Calculated properties

* In3Al2N4Sb (Imm2): PET-OMat-S (machine-learned potential) lowest ω_opt(Γ) (< 0 if imaginary) 41.30 cm^-1
* Nb2Ru (P-3m1), at 6 GPa: PET-OMAD-S (machine-learned potential) (remark: without LO-TO splitting) highest-frequency Γ mode without LO–TO splitting 246 cm^-1
* LiGaSTe (Cc): PET-OMAD-S+D3(BJ) (machine-learned potential) cell volume per atom 23.0 Å^3/atom
* WMoSiGe3 (Amm2): GGA-PBEsol bulk modulus B_0 195 GPa